DFT results

ordered CoSe0.75S1.25 (R3, #146) by r²SCAN => formation energy per atom -0.32 eV/atom